At the PBEsol level, cobalt (Co) (space group P6_3/mmc) (in shear on (11-22) along [-1-123], other stresses relaxed) shows a bond length d of the most stretched Co–Co pair at a shear strain of 0% of 2.440 angstrom, a bond length d of the most stretched Co–Co pair at a shear strain of 1.4% of 2.455 angstrom, a bond length d of the most stretched Co–Co pair at a shear strain of 3.5% of 2.480 angstrom, a bond length d of the most stretched Co–Co pair at a shear strain of 7% of 2.529 angstrom, a bond length d of the most stretched Co–Co pair at a shear strain of 10.5% of 2.588 angstrom and a bond length d of the most stretched Co–Co pair at a shear strain of 12.2% of 2.621 angstrom.
At the r2SCAN level, cobalt aluminide (CoAl) (space group Pm-3m) (in tension along [211], other stresses relaxed) (remark: run without spin, though a magnetic state lies lower at the highest stress) shows a length of the most stretched Co–Co bond at 12.5% tensile strain of 3.130 angstrom, a length of the most stretched Co–Co bond at 15% tensile strain of 3.204 angstrom, a length of the most stretched Co–Co bond at 17.5% tensile strain of 3.276 angstrom, a length of the most stretched Co–Co bond at 20% tensile strain of 3.353 angstrom and a length of the most stretched Co–Co bond at 22.5% tensile strain of 3.433 angstrom.